When reacted SiCl2 (split into ClSi (on Hf and O) and Cl (on Hf)) on OH-terminated m-HfO<sub>2</sub>(-111) (terminal OH: 2.3 nm⁻², bridging OH: 2.3 nm⁻²) (surface concentration Γ = 0.76 nm⁻²) is calculated with r2SCAN on r2SCAN+rVV10 geometries (remark: other products may be lower), the shift of the vacuum level by the adsorbate (relative to the adsorbate-free surface) is 0.32 eV. When reacted Ta(NtBu)(NMe2)3 (turned into C10H29N4Ta (with H2 from the slab, on O)) on α-cristobalite SiO<sub>2</sub>(101) slab with single (Q3) silanols at a coverage of 4.9 nm⁻² (surface concentration Γ = 0.61 nm⁻²) is calculated with r2SCAN on r2SCAN+rVV10 geometries (remark: other products may be lower), the shift of the vacuum level by the adsorbate (relative to the adsorbate-free surface) is -1.14 eV.